DFT results

Task: estimate the r²SCAN result for Y2Rh2Sb (Immm).
Answer: imaginary dielectric function ε_2 (interband only) at 0.5 eV 21, imaginary dielectric function ε_2 (interband only) at 0.75 eV 32, imaginary dielectric function ε_2 (interband only) at 1 eV 26, imaginary dielectric function ε_2 (interband only) at 1.25 eV 21, imaginary dielectric function ε_2 (interband only) at 1.5 eV 16 and imaginary dielectric function ε_2 (interband only) at 2 eV 15